Computed values

PBE run on Co₂NiSi₆ (space group Immm, No. 71), (100) surface, 5.7 Å thick film finished: vacuum work function = 4.88 eV
r2SCAN run on Mn₂PtNi (space group Cmmm, No. 65) finished: magnetic moment = 2.24 μB/atom
PBE run on NaLi5MnCl8 (space group Immm) finished: longitudinal acoustic velocity (polycrystalline average) = 4.482 km/s, polycrystalline transverse sound velocity = 2.538 km/s, θ_D from elastic constants = 311.9 K
r2SCAN run on Ga₃AlP₂Sb₂ (space group Cm, No. 8) finished: unit-cell edge length a = 15.18 Å, unit cell dimension b = 4.090 Å, lattice constant c = 7.088 Å